First-principles data

formula & space group & method & result \\
\hline
Ba$_{4}$AuIn$_{2}$ & I4/mmm & DFT-r2SCAN & interband ε2 (0.5 eV) 61; interband ε2 (0.75 eV) 39; interband ε2 (1 eV) 25; interband ε2 (1.25 eV) 18; interband ε2 (1.5 eV) 16; interband ε2 (2 eV) 9.7 \\
Mn$_{7}$F$_{18}$ & P-1 & DFT-HSE06 & calculated band gap 0.60 eV \\
Ba$_{2}$Pd$_{6}$BAs & R-3m & DFT-r2SCAN & states at the Fermi level per eV per atom of its element (Ba 5d) 0.38; states at the Fermi level per eV per atom of its element (Pd 4d) 0.30; states at the Fermi level per eV per atom of its element (B 2p) 0.53; states at the Fermi level per eV per atom of its element (As 4s) 0.042; states at the Fermi level per eV per atom of its element (As 4p) 0.62 \\
RbRhF6 & R-3 & DFT-r2SCAN & largest spin moment within a sphere 1.01 μB \\
TiNb$_{4}$In & Cmmm & DFT-r2SCAN & states at the Fermi level per eV per atom of its element (Ti 3d) 1.04; states at the Fermi level per eV per atom of its element (Nb 4d) 0.67; states at the Fermi level per eV per atom of its element (In 5s) 0.024; states at the Fermi level per eV per atom of its element (In 5p) 0.27 \\
Y$_{6}$Pt$_{5}$Au & Cmmm & DFT-r2SCAN & mean Bader charge (Y) 1.75 e; mean Bader charge (Pt) -1.81 e; mean Bader charge (Au) -1.48 e \\
K$_{8}$CaPo$_{6}$ & I-42m & r2SCAN+rVV10 & quadrupole coupling size (Ca) 2.13 MHz; highest NQR line (Ca) 0.456 MHz \\
KMg$_{4}$As$_{3}$ & R-3m & r2SCAN+rVV10 & electron mass (in the ab plane) 0.22 m_e; electron mass (along c) 0.92 m_e \\
C$_{9}$H$_{10}$BF$_{4}$NO$_{2}$ & P-1 & r2SCAN+rVV10 & mean Bader basin volume (C) 10.0 Å³; mean Bader basin volume (H) 4.5 Å³; mean Bader basin volume (B) 1.0 Å³; mean Bader basin volume (O) 17.6 Å³; mean Bader basin volume (N) 12.3 Å³; mean Bader basin volume (F) 15.7 Å³ \\
ScCoAs & Pnma & DFT-r2SCAN & volume 15.1 Å³/atom \\
Zr$_{3}$FeN & Cmcm & DFT-r2SCAN & largest spin moment within a sphere 2.08 μB \\
Sc$_{2}$TiNi$_{9}$ & P4/mmm & DFT-r2SCAN & volume 12.0 Å³/atom \\